{"compound": "2×1-reconstructed (100) face of silicon with one hydrogen atom chemisorbed on every dimer atom", "system": "band of the Si-H stretch of SiH bonded to three Si (5 modes per cell) at the reacting site before the step Si-H* + MoCl5 → Si-MoCl4* + HCl, slab model with a cell area of 1.2 nm²", "method": "rev-vdW-DF2", "remark": "not checked against measurements", "out-of-plane IR intensity per cell [km/mol]": 87}
{"compound": "α-cristobalite SiO₂(101) with a single-silanol density of 4.9 nm⁻²", "system": "band of the O-H stretch of hydrogen-bonded OH bonded to Si (the 3rd highest in wavenumber of 3 such; one mode per cell) at the reacting site after the step O-H* + Si(nPr)(OMe)3 → O-Si(nPr)(OMe)2* + MeOH, slab model with a cell area of 1.6 nm²", "method": "DFT-PBEsol", "remark": "not checked against measurements; the product may have lower forms; rough, from few k-points", "IR intensity per cell summed over both in-plane directions [km/mol]": 1700}